crystal & symmetry & case & method & calculated E$_g$ (direct) [eV] \\
\hline
ZrPtSe$_4$ & P2/m & at 0.5 GPa & r²SCAN+D3(BJ) & 0.655 \\